Simulation summary

* zinc metasilicate (No. 12), V(Si)^{×} defect, 30-atom host supercell: HSE03 calculated widest gap near the Fermi level 2.516 eV, calculated gap between filled and empty levels 0.000 eV, net spin moment of the cell 4 μB, largest spin moment on one atom 0.652 μB